Ta4SnC2As in P-6m2, No. 187, +1.6% equibiaxial strain in (0001)
functional: r2SCAN-L
electronic density of states near the Fermi level (within about 0.2 eV): 0.345 states/eV per atom

YAgSi in P-62m
functional: DFT (r2SCAN)
electronic density of states near the Fermi level (within about 0.2 eV): 0.126 states/eV per atom